First-principles data

According to BEEF-vdW, Ta8Ru3Mg in P4/mmm has a density of states within about 0.4 eV of the Fermi level of 0.858 states/eV per atom.

At the r²SCAN level, bilayer nickelate La3Ni2O6 (remark: doubtful: two programs disagree under PBEsol) shows a density of states within about 0.4 eV of the Fermi level of 0.197 states/eV per atom.

At the r²SCAN+rVV10 level, AsP12Sb3 in R3m shows a density of states within about 0.4 eV of the Fermi level of 0.185 states/eV per atom.

According to GGA-PBEsol, Cr4Se8Zr in P-3m1 (biaxially strained by +2.25% in the (0001) plane) has a density of states within about 0.4 eV of the Fermi level of 0.411 states/eV per atom, a spin polarisation near the Fermi level of 57.55 %, a largest spin moment on one atom of 2.799 μB, an energy relative to the unstrained cell of 7.060 meV/atom and a mean in-plane stress, positive in tension of 2.642 GPa.

According to GGA-PBEsol, Nb3Mn8Zn in P3m1 (remark: doubtful: the average over energy may be far from the value at the Fermi level itself, and can even change the other way) has a density of states within about 0.4 eV of the Fermi level of 1.168 states/eV per atom.

According to GGA-PBEsol, hexagonal Laves phase Co3GeMn2 has a density of states within about 0.4 eV of the Fermi level of 1.166 states/eV per atom, a spin polarisation near the Fermi level of -35.20 % and a largest spin moment on one atom of 3.321 μB.

At the r²SCAN+rVV10 level, MoSnTe4 in Cmc21 shows a density of states within about 0.4 eV of the Fermi level of 0.387 states/eV per atom, a spin polarisation near the Fermi level of 2.56 % and a largest spin moment on one atom of 1.078 μB.

According to DFT-LDA, Ba5Hf4Te13 in I4/mmm has a density of states within about 0.4 eV of the Fermi level of 0.200 states/eV per atom.

According to GGA-PBEsol, Al3Co3Ti2 in R-3m (at the lattice parameters of Ti2Al3Pt3) (remark: doubtful: the average over energy may be far from the value at the Fermi level itself, and can even change the other way) has a density of states within about 0.4 eV of the Fermi level of 0.980 states/eV per atom.

At the GGA-PBEsol level, Co6NiTa2Ti2 in P3m1 shows a density of states within about 0.4 eV of the Fermi level of 0.918 states/eV per atom.

According to HSE03, TiNbW2Al12 in Pmmm (+1.5% uniaxial strain along [100]) has a density of states within about 0.4 eV of the Fermi level of 0.271 states/eV per atom.

At the DFT-LDA level, MoAs in P63/mmc shows a density of states within about 0.4 eV of the Fermi level of 0.500 states/eV per atom.

At the r²SCAN level, CuFe3Ni7Pt in Pmmm shows a density of states within about 0.4 eV of the Fermi level of 0.638 states/eV per atom, a spin polarisation near the Fermi level of -56.24 % and a largest spin moment on one atom of 3.212 μB.

At the GGA-PBEsol level, C2SiTa in P3m1 (biaxially strained by +1.6% in the (0001) plane) shows a density of states within about 0.4 eV of the Fermi level of 0.322 states/eV per atom, an energy relative to the unstrained cell of 7.560 meV/atom and a mean in-plane stress, positive in tension of 6.157 GPa.

At the GGA-PBEsol level, BaO6 in C2/c shows a density of states within about 0.4 eV of the Fermi level of 0.728 states/eV per atom.

At the mBEEF level, SeTe3Y8 in Amm2 shows a density of states within about 0.4 eV of the Fermi level of 0.731 states/eV per atom.